Calculated properties

crystal & symmetry & system & functional & remark & result \\
\hline
amorphous phase of In-Ga-Zn-O with 3:1:2 cation stoichiometry & - & Zn atom (bonded to 4 O at 1.92 to 2.12 Å), pristine, quenched model 7 & r2SCAN & such values missed their lab check; a learned potential made the glass & electric quadrupole interaction constant C_Q(⁶⁷Zn) -27.7 MHz; asymmetry parameter of the nuclear quadrupole interaction 0.16 \\
MoF5 + SiI3 → MoF4 + SiFI3 reaction with all species adsorbed on the Si-terminated (112) surface of the tetragonal phase of MoSi2 & - & - & optB88-vdW//rev-vdW-DF2 & this method puts whole depositions too far uphill; an adsorbate has partly split & reaction energy relative to isolated adsorbed species, without coadsorbate interactions -0.62 eV \\
organosilica glass (SiCOH) with equimolar CH3 and Si (model composition Si$_{22}$C$_{22}$O$_{33}$H$_{66}$) & - & reaction Si-CH3 + H2 → Si-H + CH4 of one molecule with one Si-CH3 bond, scission of one 1.85 Å bond chosen for its low-lying transition state, with 2 O and 2 C around the attacked silicon and 3 H and 1 Si around the leaving carbon, whose other bonds lie 111°, 111° and 113° from it & r2SCAN+rVV10 & not checked against measurements; the glass is a bond-switching model & relative energy ΔE of the reactant complex (free gas + empty glass = 0) -0.08 eV \\
gaseous MoCl3(NEt2) & - & name: trichloro(diethylamido)molybdenum & ωB97M-V//ωB97X-D3(BJ) & the singlet is spin-contaminated, so the true gap is probably about twice this & ΔE$_{elec}$(singlet − triplet) 0.29 eV \\
Si & - & interstitial C adjacent to interstitial N, charge -1, Cs symmetry, local vibrational mode: the highest of 6, mainly a stretch of Si-C & RPBE at r2SCAN's lattice & - & harmonic frequency calculated in the 64-atom host supercell with one k-point 1130 1/cm \\
NH(a) + O(a) → OH(a) + N(a) on Rh(211) & - & - & r2SCAN+rVV10//rev-vdW-DF2 & the same calculation in rev-vdW-DF2 missed its lab check; the slab's lower magnetic state isn't used & reaction barrier referenced to the separately adsorbed reactants 0.45 eV \\
(-111)-oriented monoclinic HfO$_{2}$ after surface hydroxylation (2.3 × 10¹⁴ terminal and 2.3 × 10¹⁴ bridging OH groups/cm²) & - & C atom (in C6H18N3Zr; bonded to 3 H and N; one of 6 alike) of the adsorbed product of the step O-H* + Zr(NMe2)4 → O-Zr(NMe2)3* + HNMe2, areal coverage of 0.76 per square nanometer & HSE06 ΔSCF on r2SCAN+rVV10 geometries & not checked against measurements; the product may have lower forms & C 1s XPS chemical shift referenced to carbon bonded to 3 H and N in gaseous tetrakis(dimethylamido)zirconium(IV) -0.27 eV \\
ZrTi$_{2}$O & Cmmm & structure optimized with r2SCAN, axes chosen so that b > a > c & r2SCAN with spin–orbit coupling + Boltzmann transport with a constant mean free path & not checked against measurements & [ρ(B) − ρ(0)]/ρ(0) (orbital, B ⊥ J, mean of three axes, Bλ = 100 T nm) 1.1 %; [ρ(B) − ρ(0)]/ρ(0) (orbital, B ⊥ J, mean of three axes, Bλ = 1000 T nm) 31 %; orbital Δρ/ρ (B ∥ I, three-axis average, Bℓ = 100 T nm) 0.46 %; orbital Δρ/ρ (B ∥ I, three-axis average, Bℓ = 1000 T nm) 15 % \\
amorphous InGaZnO4 with 6.9 OH per nm² & - & reaction C4H9S* → C4H8 + S* + H* at a full inhibitor layer of butanethiol (bound by BuSH + OH* → C4H9S* + H2O; 5.2 per nm²), 1.16 nm² cell & transition-state theory on r2SCAN+rVV10 & this method missed its lab check on layers' densities and losses; one patch of a glass that a learned potential made; other bonds change too; the loss may only thin the layer; the slab has a lower form; with estimated vibrations & log10(r$_{net}$ / s⁻¹) per site at 150 °C, competing reactions neglected -9.2; log10(r$_{net}$ / s⁻¹) per site at 250 °C, competing reactions neglected -4.9; log10(r$_{net}$ / s⁻¹) per site at 350 °C, competing reactions neglected -2.1; log10(r$_{net}$ / s⁻¹) per site at 450 °C, competing reactions neglected 0.0 \\
gas-phase ligand exchange Sc(MeCp)3 + AlH3 → ScH(MeCp)2 + AlH2(MeCp) & - & - & collision-limit rate theory on PBE0-D3(BJ)//ωB97X-D3(BJ) & not checked against measurements; no saddle was found, and the real rate may be far lower; the pair may be trapped as a complex & log10 rate constant (upper bound, cm3 molecule-1 s-1, 100 °C, high-P limit) -9.5; log10 rate constant (upper bound, cm3 molecule-1 s-1, 200 °C, high-P limit) -9.4; log10 rate constant (upper bound, cm3 molecule-1 s-1, 300 °C, high-P limit) -9.3; log10 rate constant (upper bound, cm3 molecule-1 s-1, 400 °C, high-P limit) -9.3 \\
model SiOCH surface (methylated a-SiO$_{2}$, 2.8 Si-CH$_{3}$ and 1.4 OH per nm²) bearing O-MoO$_{2}$Br* formed from O-H* and MoO$_{2}$Br$_{2}$ with release of HBr & - & reaction MoO2Br* + H2 → MoHO2* + HBr, lateral cell area: 1.45 nm² & ωB97M-V//r2SCAN+rVV10 with a CCSD(T) cluster correction & not checked against measurements; one patch of a glass that a learned potential made; the slab may have a lower form & E$_{TS}$ − E(separated reactants) 1.53 eV; reaction energy to the adsorbed products, relative to the separated reactants 1.06 eV \\
amorphous phase of In-Ga-Zn-O with 1:3:6 cation stoichiometry & - & O atom (of a hydroxyl; neighbours Zn at 1.97 Å (which has 4 O), In at 2.14 Å (5 O); H at 0.970 Å; 0.97 Å from the defect) at interstitial H (charge +1; as a hydroxyl; nearest metals Zn at 2.5 Å, Zn at 2.5 Å, In at 2.7 Å, Ga at 2.9 Å and Zn at 3.0 Å), smeared by 1 eV, energy axis anchored to the peak position measured for ZnO & r2SCAN with a full core hole & such values missed their lab check; a learned potential made the glass; the structure isn't a minimum in HSE06 & oxygen K-edge XAS onset (0.25 Mb cross-section threshold) 533.17 eV; intensity-weighted mean energy of the O K-edge absorption (528–548 eV) 539.03 eV; energy position of peak 1 of 2 in the O K-edge X-ray absorption near-edge structure 535.7 eV; O K-edge XAS peak position (peak 2 of 2) 538.1 eV \\